Computed values

We ran DFT (PBEsol) on the (11-20) surface of rhombohedral Ag3 Al4 (space group R3m) (t_film = 4.4 Å) and found that its work function is 4.49 eV.
When a neutral missing P atom (next to 3 Be and 1 Ge) in monoclinic As1 Be1 Ge1 P1 (space group Pm) (calculated in a cell of 32 atoms) is calculated with DFT (PBEsol), the DOS near EF (about ±0.4 eV) is 0.117 states/eV per atom.
When a F-on-O substitution (next to 1 Hf and 1 Zr) in tetragonal ordered BaHf0.5Zr0.5O3 (space group P4/mmm) (with 16.7% fluorine) is calculated with DFT (PBE) (remark: doubtful), the net spin magnetisation per cell is 0.390 Bohr magnetons and the largest local spin magnetic moment μ_spin is 0.199 Bohr magnetons.
We ran WC on cubic Hg3 I1 S1 (space group Pm-3m) and found that its atomic volume is 29.0 A^3/atom.
We ran DFT-LDA on tetragonal zirconium orthogermanate (ZrGeO4) (space group I41/a) (remark: doubtful: it includes the strain energy of another functional's geometry) and found that its E_form is -2.95 eV/atom.
We ran DFT (PBE) on the (010) surface of Na3Ag2Cl5 (space group Immm) (8.3 Å film) (remark: doubtful: it includes the strain energy of another functional's geometry) and found that its E_surf is 0.12 J/m^2.
When a Sn-on-Y substitution in cubic yttrium(III) fluoride (YF3) (space group Pm-3m) (site fraction 1/8) is calculated with DFT (PBE), the unit-cell edge length a is 4.372 angstrom, the ⟨d⟩ from the doped site to its 6 NNs is 2.176 angstrom and the per-atom volume change ΔV/V0 is -0.265 %.
When the (10-11) surface of rhombohedral Os1 Pt4 (space group R-3m) (t_film = 7.1 Å) is calculated with MACE-MPA-0 (machine-learned potential), the E_surf is 1.98 J/m^2.
When Cu substituting for Ni in LiNiGa2 (space group Fm-3m) (1 in 8) is calculated with PET-OMat-S (machine-learned potential), the substitutional energy is 0.72 eV.
We ran MACE-MPA-0 (machine-learned potential) on the (11-20) surface of rhombohedral Co1 Rh1 (space group R-3m) (t_film = 7.8 Å) and found that its E_surf is 2.27 J/m^2.
We ran DFT (PBE) on a neutral Ir vacancy (site 2 of 3) in Ir5CoAl6 (space group Cmmm) (36-atom cell) and found that its average outward displacement of the defect's nearest neighbors is -0.131 angstrom and its maximum change in position of a host atom is 0.145 angstrom.
When Ti substituting for Sc in Na3ScCl6 (space group P21/c) (1 in 4) is calculated with DFT (PBE), the net spin magnetisation per cell is 1 Bohr magnetons and the largest local spin magnetic moment μ_spin is 0.803 Bohr magnetons.